DFT results

crystal; system; method; remark; energy of the transition state less that on the clean surface, both relative to the gas [eV]
reaction MoO₂Br₂* + Zn* → MoO₂Br* + ZnBr* on Mo(110) precovered with 14.3 Zn per nm²; 1.12 nm² cell; optB88-vdW//rev-vdW-DF2; "the same calculation in rev-vdW-DF2 missed its lab check on clean surfaces' barriers; the clean surface's value is doubtful; the top lies below the separated reactants or products"; 3.32
CH₃CHCH₂* → CH₂CHCH₂* + H* on Al/Rh-terminated RhAl(110) with 5.9 preadsorbed Al(CH₃) per nm²; 1.01 nm² cell; rev-vdW-DF2; "this method missed its lab check on clean surfaces' barriers; the layer rearranges into a higher form than its reference, and a lower one may exist; it binds differently on the clean surface"; 2.69
the reaction N2O* → N2* + O* on Ru(0001) precovered with 1.9 chd per nm²; 1.59 nm² cell, chd: 1,3-cyclohexadiene; optB88-vdW//rev-vdW-DF2; "the same calculation in rev-vdW-DF2 missed its lab check on clean surfaces' barriers; the clean surface's value is doubtful; the clean surface's cell may differ in width"; -0.25
reaction Al(CH₃)₃* → Al(CH₃)₂* + CH₃* on Rh(111) precovered with 1.9 acac per nm²; 1.57 nm² cell, acac: acetylacetonate; RPBE//rev-vdW-DF2; the clean surface's cell may differ in width; 0.80
reaction Co(acac)2* → Co(CH3C(O)CHC(CH2)O)(acac)* + H* on Si-terminated CoSi2(111) precovered with 4.7 I per nm²; 1.49 nm² cell, acac: acetylacetonate; rev-vdW-DF2; "this method missed its lab check on clean surfaces' barriers; the layer rearranges into a higher form than its reference, and a lower one may exist; it binds differently on the clean surface"; 1.24
Al(CH₃)₂Cl_ad → Al(CH₃)Cl_ad + CH₃_ad on F-precovered RuAl(100) (Al-term., 13.0 F_ad/nm²); 1.07 nm² cell; rev-vdW-DF2; "this method missed its lab check on clean surfaces' barriers; the barrier may be too high, as the path starts above the reactants' lowest state; the surface itself rearranges; the layer rearranges into a higher form than its reference, and a lower one may exist; it binds differently on the clean surface"; 0.23
Ni(CO)₄_ad → Ni(CO)₃_ad + CO_ad on H-precovered NiSi₂(111) (Si-term., 5.2 H_ad/nm²); 1.15 nm² cell; RPBE//rev-vdW-DF2; -; -0.03
the reaction SiH3CH3* → CH3* + SiH3* on Si-terminated tetragonal MoSi2(112) precovered with 5.6 I per nm²; 1.24 nm² cell; rev-vdW-DF2; "this method missed its lab check on clean surfaces' barriers; the barrier may be far too high, as the path may not begin at the reactant's lowest pose; the surface itself rearranges; the layer rearranges into a higher form than its reference, and a lower one may exist; the search may have missed a lower arrangement of the layer; the clean surface was searched harder than the layer; it binds differently on the clean surface"; 1.00
reaction NH₃* + F* → NH₂* + HF* on Ir(211) precovered with 12.8 F per nm²; 1.09 nm² cell; optB88-vdW//rev-vdW-DF2; "the same calculation in rev-vdW-DF2 missed its lab check on clean surfaces' barriers; it binds differently on the clean surface"; 0.56
reaction Al(CH3)3* → Al(CH3)2* + CH3* on Al-terminated γ-TiAl(110) precovered with 8.8 CH3 per nm²; 1.37 nm² cell; optB88-vdW//rev-vdW-DF2; "the same calculation in rev-vdW-DF2 missed its lab check on clean surfaces' barriers; the layer has a lower arrangement that the search missed; the saddle has no imaginary mode on a rigid slab; the surface itself rearranges; the layer rearranges into a higher form than its reference, and a lower one may exist; the search may have missed a lower arrangement of the layer; may include a further rebuilding of the surface; the layer is metastable; it binds differently on the clean surface"; 2.79
dissociation of adsorbed SiH₂Cl₂ into adsorbed SiHCl₂ and H on the I-covered, Si-terminated Mo₃Si(110) surface (5.9 I nm⁻²); 1.35 nm² cell; RPBE//rev-vdW-DF2; it binds differently on the clean surface; 2.78
reaction (Cp)* → cyclo[CCHCHCHCH]* + H* on Si-terminated MnP-type RhSi(011) (axes b < a < c) precovered with 12.6 Si per nm²; 1.58 nm² cell; optB88-vdW//rev-vdW-DF2; "the same calculation in rev-vdW-DF2 missed its lab check on clean surfaces' barriers; the barrier may be too high, as the path starts above the reactants' lowest state; the surface itself rearranges; the search may have missed a lower arrangement of the layer; the clean surface was searched harder than the layer"; 0.08
dissociation of adsorbed SiH₄ into SiH₃* and H* on the Ru/Si-terminated (110) surface of CsCl-type RuSi at a Cl precoverage of 8.2 nm⁻²; 0.97 nm² cell; optB88-vdW//rev-vdW-DF2; "the same calculation in rev-vdW-DF2 missed its lab check on clean surfaces' barriers; the layer has a lower arrangement that the search missed; the surface itself rearranges; the layer rearranges into a higher form than its reference, and a lower one may exist; the search may have missed a lower arrangement of the layer"; 0.62
reaction Si2Cl6* → SiCl2SiCl3* + Cl* on Ni-terminated δ-Ni2Si(100) (axes b < a < c) precovered with 3.8 Cl per nm²; 1.05 nm² cell; rev-vdW-DF2; "this method missed its lab check on clean surfaces' barriers; the layer rearranges into a higher form than its reference, and a lower one may exist; DFT didn't follow the whole path; the clean surface's value is doubtful"; 0.16
the reaction TiCpCl3* → TiCpCl2* + Cl* on Si-terminated C54-TiSi2(111) precovered with 17.6 Ti per nm²; 1.36 nm² cell; RPBE//rev-vdW-DF2; it binds differently on the clean surface; -3.87
dissociation of adsorbed CH₃ into adsorbed CH₂ and H on the C-covered, Al-terminated Al₃Ti(110) surface (12.1 C nm⁻²); 1.4 nm² cell; optB88-vdW//rev-vdW-DF2; "the same calculation in rev-vdW-DF2 missed its lab check on clean surfaces' barriers; the layer has a lower arrangement that the search missed; the surface itself rearranges; counts from the reactant's rearranged layer; the search may have missed a lower arrangement of the layer; may include a further rebuilding of the surface"; -0.40